Computed values

1. Na2PtH4 (I4/mmm): r²SCAN optical dielectric constant 3.32, ε_ionic 3.13, refr. index 1.82, birefringence 0.040, electronic zero-frequency reflectivity R(0) 0.085, high-frequency polarizability α∞ 9.36 Å³ per formula unit